Simulation summary

| Compound | Case | Functional | Remark | Result |
|---|---|---|---|---|
| threefold-coordinated Ga atom with one dangling bond and three N neighbours, near the interface between SiO2 and the polar faces of Al0.25Ga0.75N | 0.6 Å into the Al0.25Ga0.75N from interface 1, the metal face, (0001), of Al0.25Ga0.75N against SiO2, total charge 0, reaction: Ga• + H2 → Ga-H + H | r2SCAN | one path at one site in one model; the H2 is bound to the site; the released atom ends up bonded, not free; not checked against measurements | forward barrier height 1.00 eV; activation energy of the reverse reaction 0.81 eV; energy of reaction (final minus initial state) 0.19 eV |
| gaseous SrMe2⁺ | doublet, cation of: dimethylstrontium | ωB97X-D3(BJ) | - | stockholder (Hirshfeld) charge on Sr 1.15 e; lowest Hirshfeld charge on a single methyl ligand -0.34 e; max. Hirshfeld charge on one Me ligand 0.19 e; Hirshfeld spin population on the Sr atom 0.10; lowest spin population on any one methyl ligand from Hirshfeld analysis 0.02; highest methyl ligand spin population (Hirshfeld) 0.88 |
| gas-phase reaction Zr(OMe)4(OH2) → Zr(OMe)4 + H2O | - | PBE0-D3(BJ) | - | d_reactant(Zr-O), leaving ligand 2.442 Å; total WMBO to the leaving ligand 0.21; relaxed stretching force constant of the bond being broken 47 N/m; atoms-in-molecules (AIM) charge on the leaving ligand in the reactant 0.03 e; non-ZPE-corrected dissociation energy to fragments in their unrelaxed geometries 73 kJ mol⁻¹ |
| amorphous InGaZnO4 containing an Cl_i defect | at a site where it rests at charge -1 as a chloride ion, with Cl bonded to In at 2.58 Å, Fermi level at the conduction band minimum, against ½Cl2 | r2SCAN | a learned potential made the glass; not checked against measurements; one site in one model | E_f (q = -1) -1.48 eV |